HSE06-D3(BJ)//r²SCAN+rVV10 run on α-cristobalite SiO2(101) surface with 4.9 NH2/nm², reaction N-H* + GaMe3 → N-GaMe2* + CH4 (first ligand exchange), simulation box cross-sectional area: 1.63 nm2 (remark: r2SCAN+rVV10 missed its lab check on barriers; the surface is metastable, as it has a lower form) finished: forward barrier from the adsorbed state = 1.44 eV, ΔE‡ relative to separated reactants = 0.29 eV, reverse activation energy relative to the adsorbed products = 1.65 eV
r²SCAN+rVV10 with HSE06 band edges run on ordered Ga0.5Al0.5Sb (#115), N_Sb defect, alloy with ordered site occupancies finished: maximum stable charge state = 0.00 e
RPBE on r²SCAN+rVV10 geometries run on lone Zr adatom on a suspended 1T-PtSe2 sheet, one layer thick, with a single Pt vacancy (remark: not checked against measurements; may not be converged; the atom pulls one of the sheet's from its place; from below, a trap on the path costs more to leave; leaving the opening costs more) finished: energy barrier for penetration through the sheet from above, measured from the landing site = 5.54 eV, permeation barrier through the sheet from the lower side, relative to the adsorption site where the atom lands = 0.70 eV
HSE06 run on near-interfacial oxygen vacancy in the Al2O3/Ge(001) system, 0.6 Å into amorphous Al2O3 from interface 2, the lower Ge(001) face against Al2O3, site bonded to 1 Al + 2 Ge (remark: one site in one model; one charge is only metastable; this method missed its lab check) finished: energy of the 0/-1 charge transition level above the valence-band maximum of germanium = 1.52 eV, EC − Et (0/-1, Ge) = -0.85 eV, 0/-1 CTL referenced to the VBM of amorphous Al2O3 = 3.78 eV, trap depth below the conduction band of amorphous Al2O3, 0/-1 transition = 1.66 eV
binary-encounter-Bethe (BEB) theory on G0W0 levels//ωB97X-D3(BJ) run on gaseous SnH3, name: tin trihydride (remark: not checked against measurements) finished: position of the maximum in the electron ionisation cross-section = 51 eV
transition-state theory on PBEsol with r²SCAN+rVV10's prefactor run on single indium atom on the (211) face of molybdenum (remark: the same calculation in r2SCAN+rVV10 missed its lab check on barriers) finished: jump rate per path along the easiest diffusion direction at 25 °C = 4.2e+07 s⁻¹, jump rate per path along the easiest diffusion direction at 100 °C = 3.6e+08 s⁻¹, jump rate per path along the easiest diffusion direction at 250 °C = 4.1e+09 s⁻¹, jump rate per path along the easiest diffusion direction at 400 °C = 1.6e+10 s⁻¹
one-shot HSE06 on r²SCAN+rVV10 orbitals and geometries run on a free-standing (101) film of 6 cation layers cut from anatase (I41/amd) TiO2, 2×1 cell, bare, doped with 2 La for Ti and 1 O vacancy per 39 Å² cell, dopants in the outermost cation layer (remark: the same calculation in r2SCAN+rVV10 missed its lab check) finished: La segregation energy with respect to the middle of the slab (negative values favour segregation) = 0.013 eV per La
r2SCAN run on monoclinic ZrO2, La_Zr–C_O complex, charge -1, at a 4-fold site of O, C1 symmetry, local vibrational mode: the only one, an asymmetric Zr-C-Zr stretch (remark: its lab check passed, but had no case like this) finished: ¹²C→¹³C isotope shift of the harmonic frequency for the defect's C atom = -26.9 cm^-1